Simulation summary

We ran WC on hexagonal BaAlGe (space group #187) and found that its lowest optical phonon at the zone centre (negative if imaginary) is 53.74 cm⁻¹. We ran vdW-DF3-opt1 on B2Br3I3 (space group Pm) and found that its volume is 33.2 Å³ per atom. When Ti2NiAs (space group P21/m) is calculated with PBEsol, the energy of formation is -0.74 eV per atom. When monoclinic GaAlBSb3 (space group #9) (71% unlike-species pairs, P1 ordering) is calculated with GW (G0W0@r2SCAN), the theoretical band gap is 1.15 eV. We ran rVV10 on orthorhombic Ta5Ru (space group #65) (+1.5% [010]/[100] shear strain) and found that its density of states within about 0.2 eV of the Fermi level is 0.814 states/eV per atom, its energy relative to the unstrained cell is 0.890 meV/atom and its shear stress is 1.114 GPa. When orthorhombic Re5Ga (space group #65) (fixed Mn5Ga cell) is calculated with optB86b-vdW, the density of states within about 0.2 eV of the Fermi level is 0.585 states/eV per atom. When hexagonal molybdenum diselenide (space group #187) (at 4 GPa) is calculated with HSE06+D3, the mean electron mass is 0.46 electron masses. When MoSe2 (P63/mmc) is measured, the electron mass is 0.8 m_e (monolayer). We ran optB86b-vdW on monoclinic BaBiPS4 (space group #12) and found that its density of states within about 0.4 eV of the Fermi level is 0.324 states/eV per atom. When Ti3SnO (space group Pm-3m) is calculated with AM05, the net moment is 0.35 μB per atom. We ran PET-MAD-S 1.6 (machine-learned potential) on tetragonal ScPd5Sb (space group #123) and found that its bulk modulus is 127 GPa. We ran SevenNet-l3i5 (machine-learned potential) on ZnIrF6 (space group R-3) and found that its elastic constant C44 is 5.75 GPa, its Poisson's ratio (Hill average) is 0.316, its longitudinal speed of sound in a polycrystal is 2.399 km/s, its transverse speed of sound in a polycrystal is 1.244 km/s and its elastic Debye temperature is 172.3 K. We ran r2SCAN on trigonal Mo3MnAl2C2 (space group #156) and found that its volume is 12.8 Å³ per atom. When HfZr2Se6 (space group P-31m) (P-31m order with 33% unlike pairs) is calculated with r2SCAN0 (remark: doubtful: it includes the strain energy of another functional's geometry), the energy relative to the P-31m order with 67% unlike pairs is 0.212 meV/atom. When Zr3MoC4 (space group I4/mmm) is calculated with PBEsol, the energy of formation is -0.68 eV per atom. We ran PET-OMat-S (machine-learned potential) on tetragonal Fe8Zn (space group #139) and found that its shear modulus (Hill average) is 60.38 GPa, its Young's modulus (Hill average) is 154.7 GPa, its elastic constant C11 is 165.5 GPa, its elastic constant C12 is 100.9 GPa, its elastic constant C13 is 90.90 GPa and its elastic constant C33 is 163.2 GPa. When CsKZnPb (space group Ama2) is calculated with PET-OMat-S (machine-learned potential), the volume is 43.1 Å³ per atom. When monoclinic Ag4Cd2SiGeS8 (space group #6) is calculated with HSE06, the lattice constant a is 6.634 Å, the lattice constant b is 7.766 Å, the lattice constant c is 7.100 Å, the density is 4.601 g/cm³, the mean distance to the nearest neighbour is 2.312 Å and the β of the conventional cell is 90.17 °. When tetragonal Rb2Sc2Bi2S (space group #139) is calculated with optPBE-vdW, the density of states within about 0.2 eV of the Fermi level is 0.244 states/eV per atom. We ran PET-OMat-S+D3(BJ) (machine-learned potential) on monoclinic CH3Cl (space group #14) and found that its energy of formation is -0.37 eV per atom. We ran rev-vdW-DF2 on triclinic niobium pentoxide (space group #2) and found that its hole mass (harmonic mean over directions) is 2.741 m_e. We ran LDA on rhombohedral Li5HF4 (space group #166) and found that its hole mass (harmonic mean over directions) is 1.459 m_e, its shear modulus (Hill average) is 60.65 GPa, its Young's modulus (Hill average) is 142.7 GPa, its elastic constant C11 is 157.5 GPa and its elastic constant C12 is 33.71 GPa. When trigonal V2SnS4Se2 (space group #156) is calculated with rev-vdW-DF2, the energy of formation is -0.61 eV per atom. When monoclinic silica (space group #14) (-1.5% (100) biaxial strain) is calculated with HSE06, the mean electron mass is 0.56 electron masses. In the lab, SiO2 (amorphous) shows an electron mass of 0.5 m_e (film, tunnelling effective mass, thermally grown thin oxide, Fowler-Nordheim tunnelling). We ran SCAN+rVV10 on rhombohedral CsScSSe (space group #160) and found that its volume is 27.2 Å³ per atom. When orthorhombic CoNi7B4 (space group #38) (+2% strain along the [001] axis, no transverse cell relaxation) is calculated with SOGGA, the density of states within about 0.4 eV of the Fermi level is 0.744 states/eV per atom, the spin polarisation near the Fermi level is -7.82 % and the largest spin moment on one atom is 0.542 μB. We ran PBEsol on tetragonal Mn2Cu9Sb (space group #123) (fixed Mn2Ni9Sb cell) and found that its theoretical band gap is 0.00 eV. We ran LDA on orthorhombic Ag2InF5 (space group #63) (remark: doubtful) and found that its hole mass (harmonic mean over directions) is 3.382 m_e. We ran HSE06 on triclinic Cu2HgSiS2TeSe (space group #1) (-4.5% (001) biaxial strain) and found that its theoretical band gap is 1.43 eV. When orthorhombic PdCoNi4 (space group #47) is calculated with PBEsol, the volume is 11.2 Å³ per atom. When CsAgGeF6 (space group P312) is calculated with PBEsol, the volume is 19.7 Å³ per atom. We ran HSE06@PBE on Sr2Sn (space group Pnma) and found that its theoretical band gap is 0.63 eV. When orthorhombic BaSrRu2O6 (space group #44) (uniaxially strained by +0.75% along [001]) is calculated with PET-OMat-S (machine-learned potential), the energy relative to the unstrained cell is 0.448 meV/atom and the uniaxial stress, positive in tension is 1.471 GPa.